Ta-Mn-Co-Ga compound TaMnCoGa (F-43m), Fe-on-Co substitution, 1 out of 8 by DFT-r2SCAN -> a-axis length 5.899 Å, avg. dopant–NN distance (8 neighbors) 2.541 Å, relative change in mean atomic volume 0.045 %
W-Mo compound W5Mo7 (C2/m), Mn-on-W substitution (next to 6 Mo and 2 W), 1 out of 15 by DFT-r2SCAN -> a-axis length 13.38 Å, lattice parameter b 3.152 Å, c-axis lattice parameter 8.920 Å, avg. dopant–NN distance (8 neighbors) 2.737 Å, relative change in mean atomic volume -0.390 %
Zn8S4Se3Te (P3m1) by DFT-HSE06 -> a-axis length 3.973 Å, c-axis lattice parameter 25.98 Å
Sc3Sb2Te (P63/mmc) by DFT-r2SCAN -> a-axis length 4.169 Å, c-axis lattice parameter 20.35 Å
Rb2NaAs (rubidium sodium arsenide) (P6_3/mmc) by DFT-HSE06 -> a-axis length 5.432 Å, c-axis lattice parameter 11.39 Å, density ρ 3.066 g cm⁻³, mean nearest-neighbour (NN) spacing 3.385 Å, mean Rb–neighbor distance (11 nearest neighbors) 3.685 Å
Hf-Mn-Pd compound HfMnPd6 (P6_3/mmc) by DFT-PBEsol -> a-axis length 5.543 Å, c-axis lattice parameter 8.988 Å
Ga5AlN3As3 (P31m) by DFT-r2SCAN -> a-axis length 6.183 Å, c-axis lattice parameter 5.995 Å, density ρ 5.375 g cm⁻³, mean nearest-neighbour (NN) spacing 2.093 Å, average Ga nearest-neighbor distance 2.042 Å
Al3GaP2As2 (Amm2) by DFT-r2SCAN -> a-axis length 3.941 Å, lattice parameter b 7.876 Å, c-axis lattice parameter 11.14 Å
TlCrOsO6 (thallium chromium osmium oxide) (P312) by DFT-PBEsol -> a-axis length 5.085 Å, c-axis lattice parameter 5.620 Å, density ρ 7.160 g cm⁻³, mean nearest-neighbour (NN) spacing 1.970 Å, minimum nearest-neighbour distance 1.884 Å
CdCr2SnO6 (R3) by DFT-r2SCAN -> a-axis length 5.267 Å, c-axis lattice parameter 13.87 Å
Mn-Fe compound MnFe (P-6m2) by DFT-PBEsol -> a-axis length 2.443 Å, c-axis lattice parameter 3.885 Å, density ρ 9.160 g cm⁻³, mean nearest-neighbour (NN) spacing 2.401 Å, minimum nearest-neighbour distance 2.401 Å
TiZr2TaSe8 (C2/m), Br substituting for Se (site 1 of 4), 1 in 16 by r2SCAN+D3(BJ) -> a-axis length 25.42 Å, lattice parameter b 3.674 Å, c-axis lattice parameter 6.374 Å, avg. dopant–NN distance (3 neighbors) 2.798 Å, relative change in mean atomic volume 1.683 %
YScSe2 (yttrium scandium selenide) (R3m) by DFT-r2SCAN -> a-axis length 3.877 Å, c-axis lattice parameter 20.55 Å
Mg2SiO4 (magnesium orthosilicate) (Cmc2_1), Cd-on-Si substitution, 1 out of 10 by DFT-r2SCAN -> a-axis length 2.808 Å, lattice parameter b 9.483 Å, c-axis lattice parameter 9.388 Å, avg. dopant–NN distance (6 neighbors) 2.136 Å, relative change in mean atomic volume 2.980 %
In2GaAs3 (indium gallium arsenide) (R3), Fe-on-Ga substitution (site 1 of 2), 1 out of 4 by DFT-r2SCAN -> a-axis length 7.279 Å, c-axis lattice parameter 20.73 Å, avg. dopant–NN distance (4 neighbors) 2.464 Å, relative change in mean atomic volume -0.185 %
HfI4 (hafnium tetraiodide) (P2/c), Zr-on-Hf substitution, 12.5% Zr doping by HSE06+D3 -> a-axis length 7.404 Å, lattice parameter b 8.645 Å, c-axis lattice parameter 7.103 Å, avg. dopant–NN distance (6 neighbors) 2.870 Å, relative change in mean atomic volume -0.485 %
HgCdSTe (I2_12_12_1), Bi-on-Hg substitution, 1 out of 8 by DFT-r2SCAN -> a-axis length 6.327 Å, lattice parameter b 6.300 Å, c-axis lattice parameter 12.45 Å, avg. dopant–NN distance (4 neighbors) 2.877 Å, relative change in mean atomic volume 2.357 %
TlCuHfS3 (thallium copper hafnium sulfide) (Cmcm), Bi-on-Hf substitution, 1 out of 6 by DFT-r2SCAN -> a-axis length 3.745 Å, lattice parameter b 14.24 Å, c-axis lattice parameter 9.907 Å, avg. dopant–NN distance (6 neighbors) 2.767 Å, relative change in mean atomic volume 2.591 %
HfTaNb2S8 (hafnium tantalum niobium sulfide), two-dimensional crystal by DFT-r2SCAN -> a-axis length 3.451 Å, lattice parameter b 11.96 Å, thickness excluding van der Waals radii 3.109 Å
CoSiGe (P4/nmm) by DFT-r2SCAN -> a-axis length 3.832 Å, c-axis lattice parameter 5.511 Å, density ρ 6.550 g cm⁻³, mean nearest-neighbour (NN) spacing 2.344 Å, mean Si–neighbor distance (4 nearest neighbors) 2.308 Å
KSnBr3 (potassium tin tribromide) (Cmcm) by DFT-PBEsol -> a-axis length 4.297 Å, lattice parameter b 14.04 Å, c-axis lattice parameter 10.92 Å, density ρ 4.010 g cm⁻³, mean nearest-neighbour (NN) spacing 3.012 Å, minimum nearest-neighbour distance 2.926 Å
Li4SeO5 (C2/c), S-on-Se substitution, 1 out of 4 by DFT-r2SCAN -> a-axis length 8.607 Å, lattice parameter b 5.693 Å, c-axis lattice parameter 7.732 Å, avg. dopant–NN distance (5 neighbors) 1.611 Å, relative change in mean atomic volume -1.940 %
Ni-Ga-Bi compound Ni5GaBi (P4/mmm), Ge-on-Bi substitution, 1 out of 4 by DFT-r2SCAN -> a-axis length 3.596 Å, c-axis lattice parameter 7.088 Å, avg. dopant–NN distance (8 neighbors) 2.502 Å, relative change in mean atomic volume -2.510 %
In2Al5As5Sb2 (Cm), Ga substituting for In (site 2 of 2), 1 in 6 by DFT-r2SCAN -> a-axis length 7.251 Å, lattice parameter b 4.186 Å, c-axis lattice parameter 24.04 Å, avg. dopant–NN distance (4 neighbors) 2.514 Å, relative change in mean atomic volume -1.071 %
Rb4HCl3 (Cmmm), I-on-Cl substitution (site 1 of 2), 1 out of 12 by DFT-r2SCAN -> a-axis length 9.279 Å, lattice parameter b 13.10 Å, c-axis lattice parameter 4.626 Å, avg. dopant–NN distance (6 neighbors) 3.555 Å, relative change in mean atomic volume 1.915 %
Ba-Pd-Ag compound BaPdAg (P-6m2) by DFT-r2SCAN -> a-axis length 4.680 Å, c-axis lattice parameter 4.385 Å
Hf5N4 (hafnium nitride) (R-3m) by DFT-r2SCAN -> a-axis length 3.189 Å, c-axis lattice parameter 39.40 Å, density ρ 13.61 g cm⁻³, mean nearest-neighbour (NN) spacing 2.247 Å, minimum nearest-neighbour distance 2.206 Å
SnGeTe2 (Pm) by DFT-PBEsol -> a-axis length 4.404 Å, lattice parameter b 4.290 Å, c-axis lattice parameter 12.22 Å
Sr-Ag-Sn compound SrAgSn6 (P4/mmm) by DFT-r2SCAN -> a-axis length 4.815 Å, c-axis lattice parameter 10.29 Å, density ρ 6.317 g cm⁻³, mean nearest-neighbour (NN) spacing 3.075 Å, mean Sr–neighbor distance (16 nearest neighbors) 3.959 Å
CdZnTe2 (cadmium zinc telluride) (P1), Ga-on-Zn substitution (site 3 of 4), 1 out of 8 by DFT-r2SCAN -> a-axis length 4.496 Å, lattice parameter b 8.656 Å, c-axis lattice parameter 13.91 Å, avg. dopant–NN distance (4 neighbors) 2.779 Å, relative change in mean atomic volume 1.218 %
La2NiAu3Ge4 (lanthanum nickel gold germanide) (P-4m2) by DFT-r2SCAN -> a-axis length 4.366 Å, c-axis lattice parameter 10.59 Å
W-Fe-Al compound W2Fe3Al2 (R3m) by DFT-PBEsol -> a-axis length 4.037 Å, c-axis lattice parameter 19.61 Å